Computed values

compound, symmetry, case, functional, remark, result
Sc3InAl2N6, Amm2, +1.2% uniaxial strain along [010], HSE06, -, theoretical band gap 1.81 eV
MgMn2Hg2Te5, Cm, no spin, AM05, -, theoretical band gap 0.00 eV
TiCoAl2, P4/mmm, -, r2SCAN, -, formation enthalpy -0.49 eV per atom
Ge6 Ni7 Zr4, Im3̄m, -, PET-OMat-S (machine-learned potential), -, formation enthalpy -0.63 eV per atom
InAl2NSb2, Cm, -, r2SCAN, -, D(E) averaged from about 0.2 eV below to about 0.2 eV above EF 0.241 states/eV per atom
InBiTe2, C2/c, -, PBEsol, -, formation enthalpy -0.03 eV per atom
ZnMn4Se2Te3, I-4m2, -, PBEsol, -, magnetic moment 1.94 μB/atom
Cr2 Fe1 Ga1 N1, P4/mmm, "under biaxial strain of +2.4% in the (001) plane, other dimensions fixed", MACE-MPA-0 (machine-learned potential), -, strain-induced change in total energy 10.95 meV atom⁻¹; average in-plane stress (tensile positive) 5.758 GPa
Ni1 Ti1, P31m, P = 8 GPa, PBEsol, -, magnetic moment 0.00 μB/atom
As7 In8 Sb1, P4̄m2, -, PBEsol, -, arithmetic mean of the Voigt and Reuss shear moduli 24.90 GPa; Hill-averaged Young's modulus 64.69 GPa; C11 91.71 GPa; C12 26.67 GPa; C13 42.82 GPa; C33 75.01 GPa
Co2 N1 Zr8, C2/m, +2.4% strain applied along the [010] axis, r2SCAN, -, longest Zr–neighbour distance in the first coordination sphere 2.614 Å; mean lateral strain ε_lat -0.721 %
Ti3Si5Ge, C2, -, HSE12, -, D(E) averaged from about 0.2 eV below to about 0.2 eV above EF 0.297 states/eV per atom
Mn1 Sn2 Ti1 Y1, I4̄m2, -, PBEsol+SOC, doubtful, D(E) averaged from about 0.2 eV below to about 0.2 eV above EF 0.663 states/eV per atom; largest atomic spin magnetic moment 2.661 Bohr magnetons; largest absolute orbital contribution to an atom's magnetic moment 0.028 Bohr magnetons
Mo4 Ti1, C2/m, "under biaxial strain of +3% in the (010) plane, other dimensions fixed", PBEsol, -, D(E) averaged from about 0.2 eV below to about 0.2 eV above EF 0.648 states/eV per atom; strain-induced change in total energy 41.71 meV atom⁻¹; average in-plane stress (tensile positive) 14.02 GPa
nickel titanium trioxide, R32, -1.5% biaxial strain parallel to (0001), PBEsol, not the ground state; doubtful: the gap is so narrow that the bands may be inverted, harmonic average of the effective mass of holes over crystal directions 3.676 m₀
Ag2CuNTe4, P-421m, -, r²SCAN+SOC, -, formation enthalpy 0.31 eV per atom